Computed values

amorphous InGaZnO4, Zn atom (bonded to 4 O; 3.88 Å from the defect) at interstitial H (charge +1; as a hydroxyl; nearest metals Ga at 2.4 Å, Ga at 2.5 Å, Zn at 2.7 Å, Ga at 3.0 Å and Ga at 3.1 Å) by HSE06 on r²SCAN geometries (remark: such values missed their lab check; a learned potential made the glass; the sign means little, as η is near 1) -> quadrupole coupling C_Q of ⁶⁷Zn 21.1 MHz